{"compound": "Ti5TaCo6", "system": "film with its surfaces parallel to the (010) planes, thickness ≈ 12 Å, indexed as {110} in the underlying cubic cell, Pt substituted for the outermost Co", "method": "DFT (PBEsol)", "remark": "doubtful", "mean nearest-neighbor separation [Å]": 2.555, "thickness t measured between outermost atomic centres [Å]": 11.13, "separation between a replacement atom and the closest atom in the rest of the thin film [Å]": 2.572}
{"compound": "Ta2Co", "space_group": "I4/mcm", "system": "Ni-for-Ta substitution (Ni_Ta), substitution level 1/16", "method": "DFT (r2SCAN)", "a [Å]": 6.047, "cell parameter along the c axis [Å]": 4.940, "average distance from the dopant site to its 15 nearest neighbors [Å]": 2.931, "atomic volume change ΔΩ/Ω0 [%]": -1.602}
{"compound": "Co2PtNi2Al5", "space_group": "P4mm", "system": "neutral antisite Pt on the Al sublattice (Pt_Al) (next to 5 Al, 4 Ni and 4 Pt), supercell of 40 atoms", "method": "rev-vdW-DF2", "electronic DOS in a window of about ±0.4 eV centered on the Fermi energy [states/eV per atom]": 0.489}
{"compound": "Ba2Ag", "space_group": "P31m", "system": "neutral vacant Ag site (Va_Ag) (site 1 of 2), Ba-rich limit, 27-atom supercell", "method": "DFT (LDA)", "remark": "doubtful: it includes the strain energy of another functional's geometry", "energy of formation [eV]": 1.13}
{"compound": "Co4Ni3", "space_group": "Immm", "method": "PET-OMat-S (machine-learned potential)", "formation energy [eV atom⁻¹]": 0.00}
{"compound": "Ba2Ca2P2O", "space_group": "I4/mmm", "method": "DFT (PBEsol)", "directionally averaged hole effective mass (harmonic mean) [m_e]": 0.229}
{"compound": "PtPd9Sn2", "space_group": "P4/mmm", "method": "hybrid DFT (HSE06)", "electronic DOS in a window of about ±0.4 eV centered on the Fermi energy [states/eV per atom]": 0.495}
{"compound": "Pb3Sn2SeTe4(100) surface", "space_group": "I4/mmm", "system": "film thickness 4.5 Å", "method": "HISS", "remark": "doubtful: it includes the strain energy of another functional's geometry", "surface formation energy [J m⁻²]": 0.16}
{"compound": "HfNbSe2Te2", "space_group": "Cm", "method": "rVV10", "remark": "doubtful: the average over energy may be far from the value at the Fermi level itself, and can even change the other way", "electronic DOS in a window of about ±0.4 eV centered on the Fermi energy [states/eV per atom]": 0.540}
{"compound": "Rh2ZnB", "space_group": "P21/m", "system": "neutral Rh-on-Zn antisite, 32-atom cell", "method": "r2SCAN+SOC", "electronic DOS in a window of about ±0.4 eV centered on the Fermi energy [states/eV per atom]": 0.431}
{"compound": "Sr8BiSb3O2", "space_group": "Amm2", "method": "MS-PBEl", "remark": "doubtful: it includes the strain energy of another functional's geometry", "formation energy [eV atom⁻¹]": -1.55}
{"compound": "InGaBAs3", "space_group": "Imm2", "system": "P-for-As substitution (P_As) (next to 2 B), substitution level 1/15", "method": "CAM-B3LYP", "calculated largest spacing between adjacent energy levels near the Fermi level [eV]": 3.274, "calculated E_LUMO − E_HOMO [eV]": 3.274}
{"compound": "CsAuClF2", "space_group": "C2/m", "method": "DFT (PBEsol)", "modulus of rigidity (Hill average) [GPa]": 3.37, "VRH Young's modulus [GPa]": 9.11, "Poisson's ratio (Hill)": 0.350, "isotropic aggregate VP [km s⁻¹]": 1.720, "transverse sound velocity vt of the polycrystalline aggregate [km s⁻¹]": 0.825}
{"compound": "PdAgF4", "space_group": "C2/c", "system": "Se-for-F substitution (Se_F) (2-fold site), substitution level 1/16", "method": "hybrid DFT (HSE06)", "remark": "doubtful: it includes the strain energy of another functional's geometry", "substitutional energy [eV]": 0.49}
{"compound": "Zr4Pt4SiGe3", "space_group": "Pm", "method": "DFT (PBEsol)", "remark": "doubtful: the average over energy may be far from the value at the Fermi level itself, and can even change the other way", "electronic DOS in a window of about ±0.4 eV centered on the Fermi energy [states/eV per atom]": 0.283}
{"compound": "BaAu2Ga2", "space_group": "I4/mmm", "method": "WC", "remark": "doubtful: it includes the strain energy of another functional's geometry", "formation energy [eV atom⁻¹]": -0.57}
{"compound": "MnFeCoNi", "space_group": "I-4m2", "system": "neutral Mn-on-Co antisite, 32-atom cell, from the pure elements", "method": "DFT (PBEsol)", "remark": "doubtful", "energy of formation [eV]": -0.26}
{"compound": "Ca5ZnPb3(10-10) surface", "space_group": "P6_3/mcm", "system": "film thickness 8.1 Å", "method": "vdW-DF3-opt1", "remark": "doubtful: it includes the strain energy of another functional's geometry", "surface formation energy [J m⁻²]": 0.86}
{"compound": "Cr2WMoN4", "space_group": "P3m1", "system": "F substituting for N (site 3 of 8), 4.17% F", "method": "DFT (r2SCAN)", "electronic DOS in a window of about ±0.4 eV centered on the Fermi energy [states/eV per atom]": 0.571}
{"compound": "Co2AuSi4", "space_group": "R-3m", "method": "DFT (LDA)", "electronic DOS in a window of about ±0.4 eV centered on the Fermi energy [states/eV per atom]": 0.396}
{"compound": "Pt3Ag", "space_group": "I4/mmm", "method": "rev-vdW-DF2", "electronic DOS in a window of about ±0.4 eV centered on the Fermi energy [states/eV per atom]": 1.107}
{"compound": "VFe3", "space_group": "Fmmm", "method": "MACE-MPA-0 (machine-learned potential)", "V/N [Å^3/atom]": 11.6}
{"compound": "Sr3Ga2O6(101) surface", "space_group": "I4/mmm", "system": "film thickness 7.6 Å", "method": "hybrid DFT (HSE06)", "surface formation energy [J m⁻²]": 0.82}
{"compound": "TiNb3B4", "space_group": "Pmm2", "system": "C-for-B substitution (C_B) (site 4 of 4), substitution level 1/16", "method": "DFT (PBEsol)", "electronic DOS in a window of about ±0.4 eV centered on the Fermi energy [states/eV per atom]": 0.255}